## Mg3RbCs2H9 (R-3m, rhombohedral)
GGA-PBEsol results
ΔHf: -0.28 eV per atom

## cubic TaKO3, [001] axis strained uniaxially by -2.4%
GGA-PBEsol results
remark: doubtful: two programs disagree under PBEsol
lowest zone-center optical phonon frequency (negative if imaginary): -108.0 cm⁻¹

## Ni2HfSi2 (I4/mmm, tetragonal), [001] axis strained uniaxially by -1%
revTPSS results
cell volume per atom: 13.2 A^3/atom

## HgCu2SiS2Se2 (Fmm2, orthorhombic)
HSE results
cell volume per atom: 21.1 A^3/atom

## Ba2Ir2CoRhB4 (C222)
BEEF-vdW results
D(E) averaged from about 0.4 eV below to about 0.4 eV above EF: 0.330 states/eV per atom
alloy formation enthalpy from the I-4m2 parent compounds BaIrRhB2 and BaIrCoB2: 3.852 meV atom⁻¹

## In2Ti6O (P4/mmm, tetragonal)
r²SCAN results
cell volume per atom: 16.1 A^3/atom

## Cd3S2Te (P63mc, hexagonal)
DFT-LDA results
remark: doubtful: it includes the strain energy of another functional's geometry
ΔHf: -0.52 eV per atom

## In3TlFr2Cl6 (Amm2, orthorhombic)
r²SCAN results
remark: doubtful: the cells may differ in a second way, such as a distortion that only some of them made, so their differences needn't come from the stated change
cell volume per atom: 37.5 A^3/atom

## Al3N2P (P3m1)
HISS results
Hill shear modulus: 90.11 GPa
isotropic Young's modulus in the Voigt–Reuss–Hill (VRH) scheme: 226.4 GPa
C11: 282.8 GPa
C12: 83.67 GPa
C13: 85.78 GPa
C33: 318.7 GPa

## PH2F3 (Cmcm, orthorhombic), at p = 1.5 GPa
optB88-vdW results
cell volume per atom: 10.2 A^3/atom

## ScAu2Ga (Fm-3m)
PET-OMAD-S (machine-learned potential) results
incompressibility: 114 GPa

## V4IBr7 (P3m1, trigonal)
PBEsol+DMFT results
remark: not the ground state
max. long-lived d moment (PM state): 2.994 Bohr magnetons
largest instantaneous d-electron local moment: 3.082 Bohr magnetons

## SnCd2GeP4 (I-4, tetragonal)
MACE-MPA-0+D3(BJ) (machine-learned potential) results
cell volume per atom: 23.9 A^3/atom

## V3Li (Cmmm)
SevenNet-l3i5 (machine-learned potential) results
ΔHf: 0.20 eV per atom

## Al2Ga3N4P (Cm, monoclinic), (010) biaxial strain, ε = +1%
r²SCAN results
remark: without LO-TO splitting
highest optical phonon frequency at Γ: 679 cm⁻¹

## Ta2CB (P-6m2, hexagonal)
GGA-PBEsol results
incompressibility: 233 GPa